Computed values

- ordered Mg0.75Hg0.25O (R-3m): PBEsol+D3(BJ)+U average volume per atom 10.3 Å³ per atom
- Ga2In5N7 (I-4m2): DFT-HSE06 average volume per atom 14.2 Å³ per atom
- AlCaF6 (Fm-3m), uniaxial strain ε = +1.5% along [111]: vdW-DF-cx average volume per atom 17.0 Å³ per atom
- ordered LaZn1.5Cd0.5 (P-6m2): PET-OMat-S (machine-learned potential) average volume per atom 24.3 Å³ per atom
- Li2MgBr3Cl (Amm2): DFT-HSE06 average volume per atom 22.9 Å³ per atom
- Pt2PdSb2 (R-3m): PET-OMat-S (machine-learned potential) average volume per atom 20.4 Å³ per atom
- Fe2Pt3Ni (C2/m): PET-OMat-S (machine-learned potential) average volume per atom 13.1 Å³ per atom
- Ba4PBr5 (Immm): DFT-r2SCAN average volume per atom 40.0 Å³ per atom